First-principles data

Task: estimate the DFT-PBEsol result for Sr2MgAl2In (space group Cm).
Answer: longitudinal speed of sound in a polycrystal 4.446 km/s, transverse speed of sound in a polycrystal 2.630 km/s and elastic Debye temperature 289.0 K

Q: What does DFT-PBEsol give for AlV2Nb (space group I4/mmm, No. 139)?
A: The longitudinal speed of sound in a polycrystal is 6.164 km/s, the transverse speed of sound in a polycrystal is 3.016 km/s and the elastic Debye temperature is 410.9 K.

Q: What does hybrid DFT (HSE06) give for Mg6La4CuAg (space group Fmm2)?
A: The longitudinal speed of sound in a polycrystal is 3.711 km/s, the transverse speed of sound in a polycrystal is 2.057 km/s and the elastic Debye temperature is 227.5 K.

Task: estimate the SevenNet-0 (machine-learned potential) result for Tl4AsBi3 (space group P-43m, No. 215).
Answer: longitudinal speed of sound in a polycrystal 2.441 km/s, transverse speed of sound in a polycrystal 0.996 km/s and elastic Debye temperature 97.90 K